First-principles data

Task: estimate the rev-vdW-DF2 result for C_ad on Ru(0001).
Answer: nearest-neighbour C_ads–Ru_surf distance 1.92 Å